First-principles data

Calculations on an O-site vacancy in baddeleyite-type hafnia (charge -1, spin 1/2, on the O site with 4 Hf at a mean 2.20 Å, about C1 symmetry, nucleus: Hf with 6 O at 2.09 to 2.21 Å, 3.26 Å from the atom with the most spin) with PBEsol on HSE06 geometries (remark: hardly checked against measurements for such a metal; the orbital term is left out, and may be large; the isotropic part lacks core polarization) yield an isotropic ¹⁷⁷Hf hyperfine coupling a of -7.88 MHz and an axial ¹⁷⁷Hf hyperfine coupling b (A∥ = a + 2b) of 6.96 MHz.